Calculated properties

gaseous Ga(NH2)⁺, doublet, cation of: amidogallium by ωB97X-D3(BJ) -> harmonic wavenumber of normal mode 1 of 6 in order of increasing frequency 241 cm⁻¹, harmonic wavenumber of normal mode 2 of 6 in order of increasing frequency 427 cm⁻¹, harmonic wavenumber of normal mode 3 of 6 in order of increasing frequency 443 cm⁻¹, harmonic wavenumber of normal mode 4 of 6 in order of increasing frequency 1540 cm⁻¹, harmonic wavenumber of normal mode 5 of 6 in order of increasing frequency 3422 cm⁻¹, harmonic wavenumber of normal mode 6 of 6 in order of increasing frequency 3515 cm⁻¹
Mg substituting for Mo in free-standing monolayer 2H-MoS2 by r2SCAN+rVV10 (remark: such values missed their lab check) -> (1−/2−) CTL above the VBM 1.95 eV, (1−/2−) CTL below the CBM -0.18 eV, CTL (-1/-2) w.r.t. vacuum -4.21 eV
In4Sr in C2/m, structure optimized with r2SCAN, axes chosen so that a > c > b by HSE06 + Boltzmann transport with a constant mean free path (remark: not checked against measurements) -> orbital MR (B ⊥ I, Bλ = 100 T nm, three-axis average) 4.5 %, orbital MR (B ⊥ I, Bλ = 1000 T nm, three-axis average) 97 %, orbital contribution to the longitudinal magnetoresistance at Bλ = 100 T nm, averaged over x, y and z 2.2 %, orbital contribution to the longitudinal magnetoresistance at Bλ = 1000 T nm, averaged over x, y and z 37 %
hydrolytic cleavage of the silicon–oxygen bond of the SiO2 model compound SiF3-OSi(OH)F2 by H3O⁺ in aqueous acid, 1 M etchant plus 3 more explicit water molecules, associative channel, second alternative to the lowest channel identified by ωB97M-V/SMD//B3LYP-D4 (remark: this method missed its lab check; probably too high, as the hydronium must stay beside the bond) -> Gibbs free energy barrier at 25 °C (largest rise from the reactants or any preceding minimum) 75.7 kJ mol⁻¹
amorphous InGaZnO4, O atom (bonded to 2 In and 2 Ga; 3.10 Å from the defect) at an O vacancy (charge 0; the missing O was bonded to 1 Ga and 3 Zn; nearest metals Zn at 1.7 Å, Zn at 1.8 Å, Ga at 1.8 Å, Zn at 2.6 Å and In at 3.4 Å) by r2SCAN meta-GGA (remark: such values missed their lab check; a learned potential made the glass) -> ¹⁷O quadrupolar coupling constant C_Q -3.32 MHz, electric field gradient asymmetry parameter 0.60
pristine Ru(0001), reaction Hf(NMe2)4 → Hf(NMe2)3* + NMe2* (Hf(NMe2)4 = tetrakis(dimethylamido)hafnium) at a full inhibitor layer of 1,3-dimethylimidazol-2-ylidene (bound by IMe → C5H7N2* + ½ H2; 3.8 per nm²), lateral cell area 1.57 nm², under 10 Pa of gas by transition-state theory on rev-vdW-DF2//r2SCAN+rVV10 (remark: not checked against measurements; from a constrained structure, not a true saddle; with estimated vibrations) -> base-10 logarithm of the unimolecular rate constant from the adsorbed state in s⁻¹ at 250 °C -60.2
bare RuAl (110) substrate, surface Al atom (bonded to 6 Ru and 4 Al, and to O of the adsorbate; level with the adsorbate-free surface's top heavy atom) beside intact adsorbed acetylacetone (enol), adsorbed at a surface density of 1.00 × 10¹⁴ per cm² by r2SCAN+rVV10 -> smallest bond length d(Al–Ru) 2.54 Å, largest bonded Al–Ru distance 2.79 Å, shortest Al-Al bond distance 2.94 Å, upper end of the Al–Al bond-length range 3.00 Å, Al(surface)-O(adsorbate) bond distance 1.86 Å
fluorine adatom on a clean nickel (111) surface, adsorbate surface density 1.20 × 10¹⁸ m⁻² by r2SCAN+rVV10 -> net charge of the adsorbed species by Bader partitioning -0.69 e, Φ(with adsorbate) − Φ(without adsorbate) 0.17 eV, unsigned net spin moment of the adsorbate by Hirshfeld population analysis 0.08 Bohr magnetons
otherwise clean Si0.5Ge0.5 (001) surface with its 2×1 reconstruction, reaction Cl* + H* → HCl(g) (recombinative desorption) at neighbouring atoms of two dimers in one row (Si-Cl and Si-H), cell cross-section 2.46 nm² parallel to the surface by rev-vdW-DF2//r2SCAN+rVV10 (remark: not checked against measurements; one random arrangement of the alloy) -> reaction energy ΔE_r to the isolated products 2.41 eV
a-In–Ga–Zn–O with cation ratio In:Ga:Zn = 2:2:1, O atom (neighbours Ga at 1.79 Å (which has 4 O), In at 2.16 Å (5 O), In at 2.21 Å (5 O)), quenched sample no. 5, free of defects by LAK ΔSCF on r2SCAN geometries (remark: not checked against measurements; a learned potential made the glass) -> O 1s binding energy relative to the average for oxygen in the defect-free film 0.02 eV
amorphous Ga2O3, Ga atom (neighbours O at 1.89, 1.91, 2.05 and 2.13 Å; nearest metal Ga at 3.10 Å; 1.77 Å from the defect) with the most spin in its sphere at an O vacancy (charge +1; the missing O was bonded to 3 Ga; nearest metals Ga at 1.8 Å, Ga at 1.9 Å, Ga at 2.6 Å, Ga at 3.1 Å and Ga at 3.5 Å) by HSE06 on r2SCAN geometries (remark: not checked against measurements; a learned potential made the glass; this method's Ga and In couplings were 30 to 70% too small in two measured radicals; the isotropic part lacks core polarization; this form is never the stable one in HSE06) -> a_iso for ⁶⁹Ga 2663 MHz, smallest-magnitude ⁶⁹Ga A-tensor principal value 2604 MHz, intermediate-magnitude principal value of the ⁶⁹Ga hyperfine tensor 2606 MHz, ⁶⁹Ga hyperfine tensor eigenvalue of greatest magnitude 2778 MHz
the reaction MoO2(acac)2* → MoO(acac)2* + O* on Mo(110) precovered with 3.4 C2H5 per nm², 1.75 nm² cell, acac: acetylacetonate by rev-vdW-DF2 (remark: this method missed its lab check on clean surfaces' barriers; it binds differently on the clean surface) -> transition-state energy relative to that on the clean surface, both referenced to the gas phase 1.46 eV
e + AsOI → I + AsO+ + 2e (dissociative ionization, gas phase) by r2SCAN-D4//ωB97X-D3(BJ) (remark: not checked against measurements) -> thermodynamic threshold energy at 0 K 10.84 eV
amorphous Al2O3 with 7.2 OH groups/nm², Br atom (bonded to Al of the surface) of reacted SiBr4 (split into Br3HOSi (with OH from the slab, with no bond to the surface) and Br (on Al)), adsorbed at a surface density of 0.90 × 10¹⁴ per cm² by PBEsol ΔSCF on r2SCAN+rVV10 geometries (remark: not checked against measurements; one small patch, and a learned potential made the glass; the surface is metastable, as it has a lower form; other products may be lower) -> Br 3d5/2 CLS vs. Si-bonded Br in gas-phase SiBr4 -2.64 eV
Tl_i in a-SiCN:H ([H] = 39 at.%), mean over the most stable site of each cell by HSE06 on r2SCAN geometries (remark: not checked against measurements; the glass is a bond-switching model) -> (1+/0) CTL above the VBM 2.89 eV
Ge-H bond cleavage in Ge(SiH3)(OH)2-H (SiGe cluster model) by aqueous HF2⁻, associative pathway, 3 additional explicit waters, etchant concentration 1 mol/L by LC-ωPBE-D3(BJ)/SMD//B3LYP-D4 (remark: this method missed its lab check; ωB97M-V's barriers for Ge and SiGe are far above those from measured etch rates) -> Gibbs free energy barrier at 25 °C (largest rise from the reactants or any preceding minimum) 118.0 kJ mol⁻¹, log10 of the pseudo-first-order Eyring rate constant per bond in s⁻¹ at 25 °C and 1 mol/L etchant -7.9
low quartz (silica), pair made of Ge at the Si position and C at the O position, charge 0, spin 1, about C1 symmetry, nucleus: Si with 3 O at 1.60 to 1.62 Å and 1 C at 1.79 Å, 1.79 Å from the atom with the most spin by PBEsol on HSE06 geometries -> spin density integrated over the atom's Voronoi cell 0.047 electrons
Al on Ti's site in a stack of amorphous HfO2 and amorphous SiO2 between TiN(001) electrodes with 1.7 more O per nm², in the electrode's outer plane at interface 1 (with the amorphous HfO2), at a site bonded to 5 N + 1 O, 8.6×10¹³ per cm² by LAK (remark: one site in one model; not checked against measurements) -> formation energy at the electrode's Fermi level, against fcc Al and hcp Ti 1.41 eV
gaseous IrOCl, name: chlorooxoiridium by r2SCAN-D4//ωB97X-D3(BJ) (remark: not checked against measurements) -> ionization energy without geometry relaxation 10.02 eV, adiabatic ionisation energy 9.95 eV, vertical electron affinity EA_v 2.32 eV
hydrogenated amorphous silicon nitride (SiN:H) with 20% H (modelled as Si44N62H26), reaction Si-N + NH3 → Si-NH2 + H-N of one molecule with one Si-N bond, at one 1.78 Å bond picked for a low transition state, with the attacked Si bonded to 1 H and 3 N, and the leaving N to 3 Si at angles of 107° and 120° to the bond, with the molecule beside it, before it reacts by r2SCAN+rVV10 (remark: the glass is a bond-switching model) -> leaving-group distance d(Si–N_lg) at the attacked Si 1.98 Å, distance between the attacked Si and the N of the molecule 1.97 Å, r(N_mol···H_transferred) 1.02 Å, N···H distance (leaving atom to transferred atom) 2.62 Å
RuCp2 adsorbed on Si(111), with one CH3 on each top Si atom, coverage 0.87 per nm², intact by HSE06-D3//r2SCAN+rVV10 (remark: not checked against measurements) -> binding energy to the surface (negative if bound) -0.42 eV
gaseous CFClBr2, name: dibromochlorofluoromethane by binary-encounter-Bethe (BEB) theory on Hartree-Fock orbitals with an ωB97M-V threshold (remark: not checked against measurements) -> Maxwellian electron-impact ionization rate coefficient at T_e = 2 eV 2.3e-16 m³/s, Maxwellian electron-impact ionization rate coefficient at T_e = 3 eV 2.2e-15 m³/s, Maxwellian electron-impact ionization rate coefficient at T_e = 5 eV 1.6e-14 m³/s, Maxwellian electron-impact ionization rate coefficient at T_e = 10 eV 8.5e-14 m³/s
coincidence interface of Mo(110) with Ta-terminated WC-type TaN(0001), 15:14 lattice match, 0.4° rotation, strains of 1.4% and -0.7% in TaN by r2SCAN meta-GGA (remark: an idealized interface) -> lowest formation energy of an interfacial Mo vacancy (against bulk Mo) 2.91 eV, lowest formation energy of an interfacial Mo interstitial (against bulk Mo) 5.31 eV
organosilicate glass (SiCOH) with CH2 as a quarter of its bridges (modelled as Si32C16O48H32), one Cl2 molecule, at one cell's lowest site, centred 2.84 Å from the nearest atom of the undisturbed glass, closest contact Cl to O 2.66 Å by r2SCAN+rVV10 (remark: not checked against measurements; the glass is a bond-switching model; for the intact gas, which may also react with the glass) -> insertion energy (from the gas phase, negative when bound) -0.55 eV, change in zero-point energy on dissolution 0.02 eV